Simulation summary

[MS1] Ir3Mn(11-20) surface in P-6m2, 8.0 Å thick film: net magnetization = 0.75 μB/atom
[DFT-PBEsol] GaAl2Fe6B6 in C2/m: net magnetization = 0.48 μB/atom
[DFT-r2SCAN] InMoO4 in P21/c: net magnetization = 0.17 μB/atom
[DFT-r2SCAN] Cu4Mn3Ge2, (10-10) film, slab thickness of about 12 Å, surface indexed in the ordered cell: net magnetization = 1.24 μB/atom
[DFT-HSE06] Fe2CaSiP(100) surface in I4mm, 3.9 Å thick film: net magnetization = 1.00 μB/atom
[PBEsol+SOC] CoSc(110) surface in Pm-3m, 6.5 Å thick film (remark: doubtful): net magnetization = 0.03 μB/atom
[HSE12s] NpLi2Na2O5(010) surface in Cm, 6.7 Å thick film: net magnetization = 0.10 μB/atom
[HSEsol] Co3Pt5 in P4/mmm, (110) surface, 9.5 Å film (remark: doubtful: the cells may be in different spin or electronic states, so their differences needn't come from the stated change): net magnetization = 1.04 μB/atom